bare Ta(110), surface Ta atom (bonded to 10 Ta, and to F of the adsorbate; 0.1 Å above the adsorbate-free surface's top heavy atom; one of 5 alike) beside reacted NF3 (split into N (on Ta) and 3 × F (on Ta)), coverage 0.81 per nm²
functional: PBEsol ΔSCF on r²SCAN+rVV10 geometries
remark: its lab check passed, but had no case like this; other products may be lower
Ta 4f7/2 core-level binding energy relative to EF (calibrated against one experimental peak): 22.22 eV
Ta 4f7/2 BE shift from the substrate signal: 0.65 eV

bare cubic TaN(100), distorted, Ta atom (bonded to 5 Cl, and to N and 2 Ta of the surface) of intact adsorbed TaCl5, coverage 0.65 per nm²
functional: r²SCAN ΔSCF on r²SCAN+rVV10 geometries
remark: its lab check passed, but had no case like this; the thin slab distorts; the surface is metastable, as it has a lower form; the slab is probably too thin, so it may be 0.4 eV off; its calibration, in a metal, may not carry over; less sure for a transition metal in a compound
Ta 4f7/2 core-level binding energy relative to EF (calibrated against one experimental peak): 23.77 eV

amorphous HfO2 with 6.7 OH groups/nm², Ta atom (bonded to 5 N, and to O of the surface) of intact adsorbed Ta(NMe2)5, coverage 0.84 per nm²
functional: r²SCAN ΔSCF on r²SCAN+rVV10 geometries
remark: its lab check passed, but had no case like this; one small patch, and a learned potential made the glass; its calibration, in a metal, may not carry over; a bond of the surface opens; less sure for a transition metal in a compound
EB(Ta 4f7/2) (adsorbate-free surface E_vac = 0, calibrated to one experimental line): 29.40 eV